Computed values

harmonic transition-state theory on RPBE//rev-vdW-DF2 predicts that bond scission in adsorbed SiHCl yielding SiCl* + H* on the Ni/Si termination of NiSi(010) (Miller indices for b < a < c) (remark: the saddle has no imaginary mode on a rigid slab) has a log10 k_f(200 °C) in s⁻¹ of 9.8, a log10 k_f(300 °C) in s⁻¹ of 10.3, a log10 k_f(400 °C) in s⁻¹ of 10.7 and a log10 of the site-normalized backward rate constant in s⁻¹ at unit coverages, 300 °C of 7.5. r²SCAN predicts that interstitial H near the SiO2/GaN interfaces on both polar faces (a-SiO2 on N-face GaN(000-1), interface 2, 0.1 Å into the SiO2, q = +1: bonded to 1 N, q = -1: bonded to 1 Si) (remark: one site in one model; one charge is only metastable; the same calculation in HSE06 missed its lab check) has a thermodynamic charge transition level ε(+1/-1) referenced to the GaN valence band maximum of 2.77 eV. r²SCAN+rVV10 predicts that the reaction Mo(NtBu)2(NMe2)2 → Mo(NtBu)2(NMe2)* + NMe2* (Mo(NtBu)2(NMe2)2 = bis(tert-butylimido)bis(dimethylamido)molybdenum) on native oxide of molybdenum, modeled as amorphous MoO3 with 4.1 OH per nm² (1.46 nm² of surface per supercell) (remark: this method missed its lab check on barriers; from a constrained structure, not a true saddle; one patch of a glass that a learned potential made) has a transition-state level, with the zero of energy at the separated reactants of -0.82 eV. optB88-vdW//r²SCAN+rVV10 predicts that the reaction MoCl5 → MoCl4* + Cl* at a full inhibitor layer of acetic acid (bound by AcOH → C2H3O2* + ½ H2; 7.6 per nm²), less one molecule per cell, on Ru(0001) (clean surface) (1.57 nm² of surface per supercell) (remark: not checked against measurements; the inhibitors move aside, over an unknown barrier) has an energy change of reaction from isolated reactants to adsorbed products of -1.96 eV. RPBE//rev-vdW-DF2 predicts that the elementary step CH3O* + * → HCHO* + H* on RuAl(100) with Al termination (remark: not checked against measurements) has a reaction energy with each species adsorbed separately of 0.54 eV. DD-r²SCAN predicts that a tin–vacancy defect pair (Sn_Si–V_O) in alpha-quartz SiO2 in P3_221, No. 154 (overall spin moment 0 μB when the defect charge is +2, 1 μB when it is +1) (remark: it has rearranged away from the named sites; one charge is never the lowest (negative U); an unsure charge correction; the carrier changes its orbital on the way; one vibration describes it poorly; such barriers missed their lab check, and real ones can be far lower) has a classical hole-capture energy barrier from the crossing of the configuration-coordinate curves, initial charge +1 of 0.65 eV and a Marcus-theory energy barrier to hole capture, initial charge +1 of 0.06 eV. r²SCAN-D4//ωB97X-D3(BJ) predicts that the gas-phase ligand exchange MoCl4 + Al(N(CH3)2)3 → Mo(N(CH3)2)Cl3 + Al(N(CH3)2)2Cl (remark: not checked against measurements) has a heat of reaction ΔH at 298 K of -69.4 kJ/mol. PBE0-D3(BJ)/SMD//B3LYP-D4 predicts that the aqueous cleavage of the Ge-Si bond of GeH2(SiH3)-SiH3 (a cluster model of SiGe) by water (helped by ethylenediamine) (3 further explicit waters, etchant at 1 mol/L, direct path with no adduct) (remark: this method missed its lab check) has a reactant-complex free energy at 25 °C, referenced to the free reactants of 19.7 kJ/mol, a free energy at 25 °C of the bond-cleaved intermediate with a new group on the centre, relative to the isolated reactants of 127.8 kJ/mol, a free energy of the hydrogen-transfer transition state TS2 with respect to the isolated reactants at 25 °C of 129.8 kJ/mol and a product-complex free energy at 25 °C, referenced to the free reactants of 46.3 kJ/mol.